Simulation summary

We ran SCAN on RaBi2O6 (P-31m) and found that its electron effective mass is 0.40 m_e.

When Cs3RbF4 (Im-3m) is calculated with LDA, the electron effective mass is 0.40 m_e.

When C10H12O8 (P-1) (pressure: 3 GPa) is calculated with HSE06+D3(BJ), the electron effective mass is 3.98 m_e.

We ran TASK on CsBrCl2 (P63/mmc) (+1% biaxial strain in the (0001) plane) and found that its electron effective mass is 2.99 m_e.

When LiFeO3 (R-3) is calculated with PBEsol, the electron effective mass is 2.61 m_e.

When InGa6As7 (R3) is calculated with r2SCAN, the electron effective mass is 0.04 m_e.

We ran r2SCAN on ScIn3S6 (R-3) ((10-10) biaxial strain, ε = -1%) and found that its electron effective mass is 0.19 m_e.

We ran MS2 on Fr4Mg2Se3O (Cm) and found that its electron effective mass is 0.25 m_e.

We ran GLLB-SC on SnBi4S7 (Cm) (-4.5% uniaxial strain along [100]) and found that its electron effective mass is 0.26 m_e.

We ran mBJ on Sr3SnHf2O9 (P4/mmm) (at 1.5 GPa) and found that its electron effective mass is 0.50 m_e.

We ran PBEsol on cubic double perovskite ScPb2TaO6 (pressure: 6 GPa) and found that its electron effective mass is 0.26 m_e.

When CO2 (P42/mnm) (pressure: 2 GPa) is calculated with GLLB-SC, the electron effective mass is 0.91 m_e.

When Zn4SbP3Br4 (Cm) is calculated with r2SCAN+D3(BJ), the electron effective mass is 0.29 m_e.

We ran HLE17 on CaBiO3 (R-3) and found that its electron effective mass is 0.51 m_e.

When Ga4AlAsN6 (R3) is calculated with HLE17, the electron effective mass is 0.32 m_e.

When Sc2CuAgO4 (C2/m) (pressure: 1.5 GPa) is calculated with r2SCAN, the electron effective mass is 0.68 m_e.

We ran HSE06 on PbCO3 (Pmmn) and found that its electron effective mass is 1.49 m_e.

When TeAsBr (C2/m) is calculated with HSE06+D3, the electron effective mass is 0.26 m_e.

We ran HSE06 on BeCd4S5 (I-4) ((001) biaxial strain, ε = +0.75%) and found that its electron effective mass is 0.20 m_e.

When Mg3ZnSTeSe2 (Amm2) is calculated with vdW-DF2, the electron effective mass is 0.16 m_e.

When Sc3Cu3SeS5 (P31m) is calculated with HISS, the electron effective mass is 0.84 m_e.

We ran r2SCAN on Ag4In4S6TeSe (P1) and found that its electron effective mass is 0.11 m_e.

When InPS (C2/m) is calculated with TASK, the electron effective mass is 0.30 m_e.

When C3H7PO2 (P-1) (pressure: 1 GPa) is calculated with HSE06+D3 (remark: doubtful), the electron effective mass is 5.97 m_e.